{"formula": "CaO21P6Ta2", "sg": "C2/m", "case": "substitutional Cl impurity at the O site, 4i site at (0.28, 0, 0.46), under the growth conditions most favorable for the defect", "xc": "r2SCAN with HSE06 band edges", "remark": "further charges may be stable", "midgap formation energy [eV]": -0.88}
{"formula": "iron arsenide sulfide", "sg": "P21/c", "case": "substitutional O impurity at the S site, defect formation energy minimized over growth conditions", "xc": "r2SCAN with HSE06 band edges", "midgap formation energy [eV]": 2.05}